Calculated properties

* Bi2OF4 (P-1), (1-10) surface: r²SCAN+rVV10 surface formation energy 0.5 J/m^2